CH3CH2CH2CH3(ads) → CH3CH2CH2CH2(ads) + H(ads) on C54-TiSi2(131) (Si/Ti termination, a < b < c) by RPBE//rev-vdW-DF2 (remark: not checked against measurements) => Δ_rE for separately adsorbed species 0.37 eV
low-cristobalite SiO2(101) with 4.9 single silanol groups per square nanometre, reaction O-GaEt2* → O-Ga(CH2CH2)* + C2H6 (hydrogen transfer between ligands; following O-H* + GaEt3 → O-GaEt2* + C2H6; the grafted Ga is bonded to one O and one OH of the surface), A = 1.63 nm² per surface cell by HSE06-D3(BJ)//r2SCAN+rVV10 (remark: not checked against measurements) => reaction energy ΔE_r to the isolated products 2.39 eV
otherwise clean Ge(111)2×2 with adatoms, reaction CH3* + H* → CH4(g) (recombinative desorption) at an adatom and the nearest rest atom (Ge-CH3 and Sn-H), A = 1.66 nm² per surface cell by r2SCAN+rVV10 (remark: not checked against measurements) => reaction energy ΔE_r to the isolated products -0.15 eV, surface reaction energy excluding product desorption -0.24 eV, E_des of the gaseous product 0.08 eV
the reaction SiH2I2* → SiHI2* + H* on Si-terminated PtSi(011) (axes b < a < c) precovered with 5.1 F per nm², 1.58 nm² cell by rev-vdW-DF2 (remark: not checked against measurements; it may split as it lands) => Δ_rE for separately adsorbed species -0.06 eV
HfNCl3(ads) → HfCl3(ads) + N(ads) on HfN(100) (Hf/N termination) by rev-vdW-DF2 (remark: this method puts whole depositions too far uphill) => Δ_rE for separately adsorbed species 2.89 eV
a-Na2Si2O5, reaction Na-O + NH3 → Na-NH2 + H-O of one molecule with one Na-O bond, for cleavage of one typical Na–O bond of length 2.24 Å, Na center bound to 5 O, departing O bound to 1 Si and 3 Na, angles at O of 86°, 116° and 120° to the bond by PBE0-D3(BJ) on r2SCAN+rVV10 geometries (remark: the same calculation in r2SCAN+rVV10 missed its lab check on reaction energies; a learned potential made the glass; other bonds change too; the search is unsure in glasses with a metal; the attacked bond doesn't fully break; includes a lasting rearrangement of the glass) => energy of the product minus that of the free molecule plus the empty glass 1.28 eV
*N2O → *N2 + *O on Rh(111) predosed with oxygen to 9.9 atoms nm⁻², in-plane cell area 1.01 nm² by RPBE//rev-vdW-DF2 (remark: not checked against measurements; the layer rearranges into a higher form than its reference, and a lower one may exist; the search may have missed a lower arrangement of the layer) => Δ_rE for separately adsorbed species -0.85 eV
dissociation of adsorbed CH2CCHC(CH2)O into CH2C(O)CHCCH* and H* on Al-terminated NiAl(100) by r2SCAN+rVV10//rev-vdW-DF2 (remark: not checked against measurements) => Δ_rE for separately adsorbed species -0.31 eV
Cl/NH-terminated β-Si3N4(0001) (6.0 Cl/nm², 6.0 NH/nm²), etch step (*N)2(*NH)SiCl + HF(g) + H2O(g) → (*N)2SiClF + *NH2 + H2O(g) (HF breaking the Si-N back bond (to *NH), with H2O as the proton's relay), simulation cell of 1.50 nm² by r2SCAN+rVV10 (remark: not checked against measurements; the path runs on past a lower adduct) => reaction energy from separated reactants to separated products 1.30 eV, reaction energy from separated reactants to adsorbed products 1.05 eV, desorption energy of the gas-phase product 0.24 eV
dissociation step *CH2CCHC → *CH2C + *CHC on O/Ir(111) with 3.9 O atoms per nm² already on the surface, in-plane cell area 1.03 nm² by optB88-vdW//rev-vdW-DF2 (remark: not checked against measurements) => Δ_rE for separately adsorbed species 0.57 eV
a-La2Hf2O7, reaction Hf-O + NH3 → Hf-NH2 + H-O of one molecule with one Hf-O bond, at a representative 2.02 Å Hf–O bond, with the attacked Hf coordinated by 6 O, and the leaving O by 2 Hf and 1 La at 104° and 138° to that bond by r2SCAN on r2SCAN+rVV10 geometries (remark: the same calculation in r2SCAN+rVV10 missed its lab check on reaction energies; a learned potential made the glass; other bonds change too; the search is unsure in glasses with a metal; the attacked bond doesn't fully break) => energy of the product minus that of the free molecule plus the empty glass 2.11 eV
reaction Al(CH3CH(CH2)CH3)(iPr-amd)* → Al(CH3CH(CH2)CH3)* + iPr-amd* on Al/Cu-terminated η2-CuAl(001) (axes b < c < a), iPr-amd: N,N'-diisopropylacetamidinate by rev-vdW-DF2 (remark: this method puts whole depositions too far uphill) => Δ_rE for separately adsorbed species 0.26 eV
amorphous GeSe2, reaction Se-Se + HCl → Se-Cl + H-Se of one molecule with one Se-Se bond, at one 2.35 Å bond picked as typical, with the attacked Se bonded to 1 Se and 1 Ge, and the leaving Se to 1 Se and 1 Ge at an angle of 96° to the bond by rev-vdW-DF2 on r2SCAN+rVV10 geometries (remark: the same calculation in r2SCAN+rVV10 missed its lab check on reaction energies; a learned potential made the glass; the attacked bond doesn't fully break) => energy of the product minus that of the free molecule plus the empty glass 0.34 eV
the reaction N2H4* → 2 NH2* on Mo(321) precovered with 6.3 Br per nm², 1.11 nm² cell by rev-vdW-DF2 (remark: not checked against measurements) => Δ_rE for separately adsorbed species -2.74 eV
amorphous InGaZnO4, reaction In-O + H2S → In-SH + H-O of one molecule with one In-O bond, at one 2.07 Å bond picked for a low transition state and for a low product, with the attacked In bonded to 5 O, and the leaving O to 1 Zn, 2 Ga and 1 In at angles of 93°, 117° and 129° to the bond by r2SCAN+rVV10 (remark: this method missed its lab check on reaction energies; a learned potential made the glass; other bonds change too; the search is unsure in glasses with a metal; the molecule splits at another bond first; the attacked bond doesn't fully break) => energy of the product minus that of the free molecule plus the empty glass -0.43 eV
CH2C(CH2)NCH* → CH2C(CH2)N* + CH* on the Ni/Si-terminated NiSi(010) surface (b < a < c) by rev-vdW-DF2 (remark: not checked against measurements) => Δ_rE for separately adsorbed species -0.54 eV